Computed values

BeHgZn3S3Te2 in Cm | MACE-MPA-0+D3(BJ) (machine-learned potential) | GH: 22.87 GPa | E_VRH: 60.98 GPa | Hill-averaged Poisson ratio: 0.333 | vL (polycrystal): 4.033 km/s | transverse acoustic velocity vT in polycrystalline form: 2.017 km/s | θD from the mean sound velocity: 239.1 K
ordered Cd0.8Zn0.2S0.2Te0.8 in R3m | Stillinger-Weber (force field) | GH: 22.51 GPa | E_VRH: 58.39 GPa | single-crystal elastic constant C11: 82.04 GPa | single-crystal elastic constant C12: 33.63 GPa | single-crystal elastic constant C13: 29.83 GPa | single-crystal elastic constant C33: 81.49 GPa
ordered RuAl0.25Ga0.75 in Im-3m | PET-OMAD-S (machine-learned potential) | GH: 92.42 GPa | E_VRH: 241.4 GPa | highest Gamma-point phonon wavenumber of the calculated cell: 321.4 1/cm | mixing energy relative to RuAl and RuGa in the Pm-3m structure: -3.296 meV atom⁻¹ | Hill-averaged Poisson ratio: 0.306 | vL (polycrystal): 5.748 km/s
Ca2PdCu in Fm-3m | PET-OMat-S (machine-learned potential) | GH: 20.32 GPa | E_VRH: 53.20 GPa | single-crystal elastic constant C11: 69.12 GPa | single-crystal elastic constant C12: 35.07 GPa | single-crystal elastic constant C44: 22.87 GPa | Hill-averaged Poisson ratio: 0.309
ordered Hg0.4Zn0.6S0.4Te0.6 in R3m | PET-OMat-S (machine-learned potential) | GH: 17.16 GPa | E_VRH: 45.51 GPa | single-crystal elastic constant C11: 67.21 GPa | single-crystal elastic constant C12: 29.71 GPa | single-crystal elastic constant C13: 28.30 GPa | single-crystal elastic constant C33: 87.29 GPa
Cd2HgSeTe2 in Cm | PET-OMat-S (machine-learned potential) | GH: 13.75 GPa | E_VRH: 36.63 GPa | Hill-averaged Poisson ratio: 0.332 | vL (polycrystal): 2.988 km/s | transverse acoustic velocity vT in polycrystalline form: 1.498 km/s | θD from the mean sound velocity: 153.9 K
Ni6Zn2N in Fm-3m | PET-OMat-S (machine-learned potential) | GH: 72.22 GPa | E_VRH: 190.5 GPa | single-crystal elastic constant C11: 249.9 GPa | single-crystal elastic constant C12: 138.4 GPa | single-crystal elastic constant C44: 85.89 GPa | Hill-averaged Poisson ratio: 0.319
AgZrPd2 in P4/mmm | SevenNet-l3i5 (machine-learned potential) | GH: 22.27 GPa | E_VRH: 63.25 GPa | single-crystal elastic constant C11: 155.5 GPa | single-crystal elastic constant C12: 147.7 GPa | single-crystal elastic constant C13: 110.0 GPa | single-crystal elastic constant C33: 150.2 GPa
SrSn5 in P6/mmm | PET-OMAD-S (machine-learned potential) | GH: 15.37 GPa | E_VRH: 41.07 GPa | single-crystal elastic constant C11: 72.02 GPa | single-crystal elastic constant C12: 51.77 GPa | single-crystal elastic constant C13: 15.25 GPa | single-crystal elastic constant C33: 72.97 GPa
ordered Al0.5In0.5P0.25As0.25Sb0.5 in Cm | PBEsol | GH: 27.93 GPa | E_VRH: 71.83 GPa | highest Gamma-point phonon wavenumber of the calculated cell: 347.9 1/cm | mixing energy relative to In4PAsSb2 and Al4PAsSb2 in the Cm structure: 9.621 meV atom⁻¹ | Hill-averaged Poisson ratio: 0.286 | empirically estimated Vickers hardness: 4.218 GPa
ScNbMoGa in P4mm | PET-OMat-S (machine-learned potential) | GH: 53.49 GPa | E_VRH: 139.4 GPa | single-crystal elastic constant C11: 202.4 GPa | single-crystal elastic constant C12: 103.3 GPa | single-crystal elastic constant C13: 76.89 GPa | single-crystal elastic constant C33: 157.5 GPa
In3PAsSb in C222 | PET-OMat-S (machine-learned potential) | GH: 24.44 GPa | E_VRH: 62.27 GPa | Hill-averaged Poisson ratio: 0.274 | empirically estimated Vickers hardness: 3.691 GPa | vL (polycrystal): 3.903 km/s | transverse acoustic velocity vT in polycrystalline form: 2.178 km/s
ordered Ti2Mo0.5W0.5Al3 in C2/m | PET-OMat-S (machine-learned potential) | GH: 67.53 GPa | E_VRH: 173.0 GPa | Hill-averaged Poisson ratio: 0.281 | vL (polycrystal): 6.330 km/s | transverse acoustic velocity vT in polycrystalline form: 3.494 km/s | θD from the mean sound velocity: 461.6 K
KNaPb2Br6 in R3 | PET-OMat-S+D3(BJ) (machine-learned potential) | GH: 4.93 GPa | E_VRH: 13.68 GPa | single-crystal elastic constant C11: 28.40 GPa | single-crystal elastic constant C12: 18.35 GPa | single-crystal elastic constant C13: 17.54 GPa | single-crystal elastic constant C33: 21.79 GPa
CaTlInBr2Cl2 in Cm | PET-OMAD-S (machine-learned potential) | GH: 7.03 GPa | E_VRH: 17.55 GPa | highest Gamma-point phonon wavenumber of the calculated cell: 230.4 1/cm | mixing energy relative to CaTlInBr4 and CaTlInCl4 in the Cm structure: 2.363 meV atom⁻¹ | Hill-averaged Poisson ratio: 0.249 | vL (polycrystal): 2.161 km/s
ordered AlP0.5As0.25Sb0.25 in R3m | PET-OMat-S (machine-learned potential) | GH: 35.39 GPa | E_VRH: 90.09 GPa | single-crystal elastic constant C11: 115.7 GPa | single-crystal elastic constant C12: 39.20 GPa | single-crystal elastic constant C13: 37.26 GPa | single-crystal elastic constant C33: 137.6 GPa
MgLuAlO4 in Imma | PBEsol | GH: 76.86 GPa | E_VRH: 196.9 GPa | Hill-averaged Poisson ratio: 0.281 | vL (polycrystal): 6.496 km/s | transverse acoustic velocity vT in polycrystalline form: 3.583 km/s
Ca2In3Sn in Cm | PET-OMAD-S (machine-learned potential) | GH: 14.52 GPa | E_VRH: 38.91 GPa | Hill-averaged Poisson ratio: 0.340 | vL (polycrystal): 3.257 km/s | transverse acoustic velocity vT in polycrystalline form: 1.605 km/s | θD from the mean sound velocity: 179.6 K
PdNiSi2 in Cm | MACE-MPA-0 (machine-learned potential) | GH: 37.46 GPa | E_VRH: 103.5 GPa | Hill-averaged Poisson ratio: 0.382 | vL (polycrystal): 5.277 km/s | transverse acoustic velocity vT in polycrystalline form: 2.307 km/s | θD from the mean sound velocity: 329.4 K
PdAuCu2 in R3m | EAM (force field) | GH: 33.36 GPa | E_VRH: 93.22 GPa | single-crystal elastic constant C11: 207.7 GPa | single-crystal elastic constant C12: 126.8 GPa | single-crystal elastic constant C13: 115.8 GPa | single-crystal elastic constant C33: 229.5 GPa
ordered Hf0.5Zr0.5WGe in I4mm | PET-OMAD-S (machine-learned potential) | GH: 52.25 GPa | E_VRH: 142.3 GPa | single-crystal elastic constant C11: 196.6 GPa | single-crystal elastic constant C12: 175.7 GPa | single-crystal elastic constant C13: 124.4 GPa | single-crystal elastic constant C33: 305.0 GPa
MgPbHgSnTe4 in P2/m | PET-MAD-S 1.6 (machine-learned potential) | GH: 16.75 GPa | E_VRH: 44.51 GPa | Hill-averaged Poisson ratio: 0.329 | vL (polycrystal): 3.026 km/s | transverse acoustic velocity vT in polycrystalline form: 1.528 km/s | θD from the mean sound velocity: 162.9 K
Mg2PtSn in P4/mmm | PET-MAD-S 1.6 (machine-learned potential) | GH: 18.48 GPa | E_VRH: 50.39 GPa | single-crystal elastic constant C11: 85.00 GPa | single-crystal elastic constant C12: 53.38 GPa | single-crystal elastic constant C13: 48.79 GPa | single-crystal elastic constant C33: 81.14 GPa
SrLa2Ga3 in P4/mmm | MACE-MPA-0 (machine-learned potential) | GH: 21.92 GPa | E_VRH: 55.80 GPa | single-crystal elastic constant C11: 57.84 GPa | single-crystal elastic constant C12: 33.54 GPa | single-crystal elastic constant C13: 30.83 GPa | single-crystal elastic constant C33: 62.23 GPa